Simulation summary

## Cu2SnTe4 in I-42m
r2SCAN+rVV10 results
density of states at the Fermi level with spin-orbit coupling: 0.48 per eV per atom

## Mg₅InGa₆ in Immm
DFT (r2SCAN) results
R at λ = 450 nm: 82 %
R at λ = 550 nm: 82 %
R at λ = 633 nm: 82 %
R at λ = 650 nm: 82 %

## Te2Br in Pnma
r2SCAN+rVV10 shifted to the HSE06 gap results
calculated absorption onset relative to the band gap: 0.11 eV
direct absorption onset at α = 10 μm⁻¹: 1.92 eV
direct optical absorption coefficient α at λ = 589 nm: 19 per μm
ideal solar conversion efficiency of a 0.5 micron thick PV cell without phonon-assisted absorption: 25.9 %

## Sr₂Cu₄Ge₃Si in P4̄m2
DFT (r2SCAN) results
average Bader charge of Sr: 1.37 e
average Bader charge of Cu: -0.27 e
average Bader charge of Ge: -0.48 e
average Bader charge of Si: -0.23 e

## Rb₄PdP₂Se₈ in P1̄
r2SCAN+rVV10 results
P–Se nearest-neighbor distance: 2.17 Å
Pd–Se nearest-neighbor distance: 2.46 Å
Rb–Se nearest-neighbor distance: 3.36 Å

## Co₂Sn₃ in P6₃/mmc
DFT (r2SCAN) results
ε″ (interband, 3 eV): 19
ε″ (interband, 5 eV): 9.9

## YMgAg in Pnma
DFT (r2SCAN) results
formation energy from the elements: -0.26 eV/atom

## Ba₂FeNbO₆ in Fm3̄m
r2SCAN+U results
log-log slope of magnetic moment versus volume: 0.04
bulk modulus of elasticity: 165 GPa

## Ca₃Cr₂O₇ in Cmc2₁
r2SCAN+U results
44 component of the elastic stiffness tensor in Voigt notation: 103 GPa
55 component of the elastic stiffness tensor in Voigt notation: 93.8 GPa
66 component of the elastic stiffness tensor in Voigt notation: 86.0 GPa

## Pd₂Au₂Zn₅ in P1̄
DFT (r2SCAN) results
mean interband ε″ (800–2500 nm): 36

## Sr₂Cu₃O₄Cl₂ in I4/mmm
r2SCAN+U results
average Bader charge of Sr: 1.63 e
average Bader charge of Cu: 1.13 e
average Bader charge of O: -1.25 e
average Bader charge of Cl: -0.83 e

## CaMnCl₄ in P2/m
r2SCAN+U+rVV10 shifted to the HSE06 gap results
long-wavelength limit of the optical refractive index n∞: 1.74
clamped-ion dielectric permittivity ε(∞): 3.03
refractive index at a wavelength of 589 nm: 1.77
long-wavelength birefringence: 0.045
optical birefringence at 589 nm: 0.049
Abbe number: 43

## Sr₂Pd₄Bi₃As in P4̄m2
hybrid DFT (HSE06) results
calculated energy gap including spin-orbit interaction: 0.00 eV

## PbCrOsO₆ in P312
r2SCAN shifted to the HSE06 gap results
calculated absorption onset relative to the band gap: 0.02 eV
direct absorption onset at α = 10 μm⁻¹: 0.97 eV
direct optical absorption coefficient α at λ = 589 nm: 20 per μm
ideal solar conversion efficiency of a 0.5 micron thick PV cell without phonon-assisted absorption: 23.6 %

## La₃AgZn in Cmcm
DFT (r2SCAN) results
La 5d orbital occupancy per atom: 2.4
La 5d-band center vs. EF (occupied states): -1.31 eV
La 4f orbital occupancy per atom: 0.1
La 4f-band center vs. EF (occupied states): -0.98 eV
Ag 4d orbital occupancy per atom: 9.7
Ag 4d-band center vs. EF (occupied states): -5.05 eV

## Y₃Ni₂Ga₄ in C2/m
DFT (r2SCAN) results
CIE 1976 lightness: 76
redness (a*): 3
CIELAB b*: 4
chroma C*: 5